When an O atom (bonded to 1 In, 1 Ga and 2 Zn; 2.60 Å from the defect) at an O vacancy holding two H (charge +2; as one H on metal and a hydroxyl; the missing O was bonded to 2 In, 1 Ga and 1 Zn; nearest metals Ga at 1.9 Å, In at 2.2 Å, In at 2.6 Å, Zn at 2.6 Å and Zn at 3.5 Å) in amorphous InGaZnO4 with a low mass density of 4.75 g cm⁻³ is calculated with LAK on r²SCAN geometries (remark: such values missed their lab check; a learned potential made the glass; the sign means little, as η is near 1), the quadrupole coupling C_Q of ¹⁷O is -2.26 MHz.